- NbW2RuC4 in Cmm2: r2SCAN+SOC D(E) averaged from about 0.2 eV below to about 0.2 eV above EF 0.253 states/eV per atom